When gaseous ZrF4(PH3) (name: tetrafluoro(phosphine)zirconium) is calculated with ωB97M-V//ωB97X-D3(BJ), the change in the cation's energy on relaxing from the neutral's geometry (the cation is in loosely held pieces) is -1.91 eV.
We ran ωB97M-V//ωB97X-D3(BJ) on gaseous TaCl2I (name: dichloroiodotantalum) (remark: a ground state's spin is unsure) and found that its change in the cation's energy on relaxing from the neutral's geometry is -0.21 eV and its change in the anion's energy on relaxing from the neutral's geometry is -0.27 eV.
We ran ωB97M-V//ωB97X-D3(BJ) on gaseous BrF (name: bromine monofluoride) and found that its change in the cation's energy on relaxing from the neutral's geometry is -0.11 eV and its change in the anion's energy on relaxing from the neutral's geometry is -1.42 eV.
When gaseous LaCl2(SH) (name: dichloro(sulfanyl)lanthanum) is calculated with ωB97M-V//ωB97X-D3(BJ), the change in the cation's energy on relaxing from the neutral's geometry is -0.87 eV and the change in the anion's energy on relaxing from the neutral's geometry is -0.10 eV.
When gaseous WO2(NMe2)2 (name: bis(dimethylamido)dioxotungsten) is calculated with ωB97M-V//ωB97X-D3(BJ), the change in the cation's energy on relaxing from the neutral's geometry is -0.18 eV.
When gaseous SiF2(OEt) (name: ethoxodifluorosilicon) is calculated with ωB97M-V//ωB97X-D3(BJ), the change in the cation's energy on relaxing from the neutral's geometry is -1.58 eV and the change in the anion's energy on relaxing from the neutral's geometry is -0.88 eV.
When gaseous BMe2(OH2) (name: aquadimethylboron) is calculated with ωB97M-V//ωB97X-D3(BJ), the change in the cation's energy on relaxing from the neutral's geometry is -1.43 eV.
We ran ωB97M-V//ωB97X-D3(BJ) on gaseous Co(MeCp)(CO) (name: carbonyl(methylcyclopentadienyl)cobalt) (remark: a ground state's spin is unsure) and found that its change in the cation's energy on relaxing from the neutral's geometry is -0.28 eV.
When gaseous Ti(OEt) (name: ethoxotitanium) is calculated with ωB97M-V//ωB97X-D3(BJ) (remark: a ground state's spin is unsure), the change in the cation's energy on relaxing from the neutral's geometry is -0.20 eV and the change in the anion's energy on relaxing from the neutral's geometry is -0.06 eV.
We ran ωB97M-V//ωB97X-D3(BJ) on gaseous SnEt2Cl (name: chlorodiethyltin) and found that its change in the cation's energy on relaxing from the neutral's geometry is -0.95 eV and its change in the anion's energy on relaxing from the neutral's geometry is -0.61 eV.
When gaseous Al(NEt2)3 (name: tris(diethylamido)aluminium) is calculated with ωB97M-V//ωB97X-D3(BJ), the change in the cation's energy on relaxing from the neutral's geometry is -0.50 eV.
We ran ωB97M-V//ωB97X-D3(BJ) on gaseous MoClI (name: chloroiodomolybdenum) and found that its change in the cation's energy on relaxing from the neutral's geometry is -0.13 eV and its change in the anion's energy on relaxing from the neutral's geometry is -0.69 eV.
We ran ωB97M-V//ωB97X-D3(BJ) on gaseous Mn(CO)4 (name: tetracarbonylmanganese) (remark: a ground state's spin is unsure) and found that its change in the cation's energy on relaxing from the neutral's geometry is -0.57 eV and its change in the anion's energy on relaxing from the neutral's geometry is -0.50 eV.
We ran ωB97M-V//ωB97X-D3(BJ) on gaseous AlH2(NHMe) (name: dihydrido(methylamido)aluminium) and found that its change in the cation's energy on relaxing from the neutral's geometry is -0.45 eV.
We ran ωB97M-V//ωB97X-D3(BJ) on gaseous VCp (name: (cyclopentadienyl)vanadium) and found that its change in the cation's energy on relaxing from the neutral's geometry is -0.07 eV.
When gaseous BMe2(OH) (name: hydroxydimethylborane) is calculated with ωB97M-V//ωB97X-D3(BJ), the change in the cation's energy on relaxing from the neutral's geometry is -0.82 eV.
We ran ωB97M-V//ωB97X-D3(BJ) on gaseous Zn(CH2tBu)Cl (name: chloro(neopentyl)zinc) and found that its change in the cation's energy on relaxing from the neutral's geometry is -0.64 eV.
We ran ωB97M-V//ωB97X-D3(BJ) on gaseous Mo(EtCp)2H (name: bis(ethylcyclopentadienyl)hydridomolybdenum) (remark: a ground state's spin is unsure) and found that its change in the cation's energy on relaxing from the neutral's geometry is -0.19 eV.
We ran ωB97M-V//ωB97X-D3(BJ) on gaseous [CuF]2 (name: copper monofluoride dimer) and found that its change in the cation's energy on relaxing from the neutral's geometry is -0.94 eV and its change in the anion's energy on relaxing from the neutral's geometry is -0.16 eV.
When gaseous Sb(NH2)2 (name: diamidoantimony) is calculated with ωB97M-V//ωB97X-D3(BJ), the change in the cation's energy on relaxing from the neutral's geometry is -0.55 eV and the change in the anion's energy on relaxing from the neutral's geometry is -0.58 eV.
When gaseous Al(acac)2 (name: bis(acetylacetonato)aluminium) is calculated with ωB97M-V//ωB97X-D3(BJ), the change in the cation's energy on relaxing from the neutral's geometry is -0.42 eV.
When gaseous SnH3(NH2) (name: amidotrihydridotin) is calculated with ωB97M-V//ωB97X-D3(BJ), the change in the cation's energy on relaxing from the neutral's geometry is -0.77 eV.
We ran ωB97M-V//ωB97X-D3(BJ) on gaseous CF3I (name: trifluoroiodomethane) and found that its change in the cation's energy on relaxing from the neutral's geometry is -0.28 eV.
We ran ωB97M-V//ωB97X-D3(BJ) on gaseous TaCl4(O2CH) (name: tetrachloro(formato)tantalum) and found that its change in the cation's energy on relaxing from the neutral's geometry is -1.07 eV and its change in the anion's energy on relaxing from the neutral's geometry is -0.29 eV.
When gaseous Si(CF3)Cl (name: chloro(trifluoromethyl)silicon) is calculated with ωB97M-V//ωB97X-D3(BJ), the change in the cation's energy on relaxing from the neutral's geometry is -0.49 eV and the change in the anion's energy on relaxing from the neutral's geometry is -0.23 eV.
When gaseous In(OAc) (name: (acetato)indium) is calculated with ωB97M-V//ωB97X-D3(BJ), the change in the cation's energy on relaxing from the neutral's geometry is -0.20 eV and the change in the anion's energy on relaxing from the neutral's geometry is -0.05 eV.
When gaseous Al(PH3) (name: (phosphine)aluminium) is calculated with ωB97M-V//ωB97X-D3(BJ), the change in the cation's energy on relaxing from the neutral's geometry is -0.21 eV and the change in the anion's energy on relaxing from the neutral's geometry is -0.11 eV.
When gaseous GaH2(OEt) (name: ethoxodihydridogallium) is calculated with ωB97M-V//ωB97X-D3(BJ), the change in the cation's energy on relaxing from the neutral's geometry is -0.76 eV.
When gaseous Ir(C2H4) (name: (ethylene)iridium) is calculated with ωB97M-V//ωB97X-D3(BJ), the change in the cation's energy on relaxing from the neutral's geometry is -0.05 eV.
We ran ωB97M-V//ωB97X-D3(BJ) on gaseous BH(NHMe)2 (name: bis(methylamino)borane) and found that its change in the cation's energy on relaxing from the neutral's geometry is -0.20 eV.
When gaseous GeH3I (name: iodogermane) is calculated with ωB97M-V//ωB97X-D3(BJ), the change in the cation's energy on relaxing from the neutral's geometry is -0.24 eV.
When gaseous HfCpCl (name: chloro(cyclopentadienyl)hafnium) is calculated with ωB97M-V//ωB97X-D3(BJ) (remark: a ground state's spin is unsure; spin-contaminated), the change in the cation's energy on relaxing from the neutral's geometry is -0.22 eV and the change in the anion's energy on relaxing from the neutral's geometry is -0.03 eV.